First-principles data

Compound & Case & Method & Remark & Quadrupole coupling C_Q of ¹⁷O [MHz] \\
\hline
amorphous phase of InGaZnO4 (270 K/ps quench) & O atom (bonded to 2 Ga and 1 Zn at 1.85 to 1.95 Å), quenched sample no. 1, free of defects & LAK on r2SCAN geometries & such values missed their lab check; a learned potential made the glass & 5.37 \\